Calculations on Ni₃PtGeSi₃ (Pm) (+2% uniaxial strain along [100]) with DFT (r2SCAN) yield a computed band gap of 0.00 eV.
Calculations on ordered In₀.₅Ga₀.₅Se (Pm) with PBE+D3 yield a computed band gap of 0.42 eV.
Calculations on Hf₂SiN₄ (Pm) with DFT (PBEsol) yield a computed band gap of 2.13 eV.
Calculations on CdTeMoO6 (P-421m) with r2SCAN+rVV10 yield a computed band gap of 3.46 eV. Experiment gives it a band gap of 3.59 eV (tetragonal).
With BLYP, we obtain for TaNb2MoC3 (R3m) a computed band gap of 0.00 eV.
Calculations on TiSi₂C₃ (I4̄m2) (+2% biaxial strain in the (001) plane, other dimensions held) with DFT (PBE) yield a computed band gap of 0.90 eV.
With SCAN, we obtain for ZnSnO₂ (R3̄m) a computed band gap of 0.26 eV.
With DFT (r2SCAN), we obtain for Sc₂YN₃ (P3̄m1) (+1% uniaxial strain along [0001]) a computed band gap of 0.38 eV.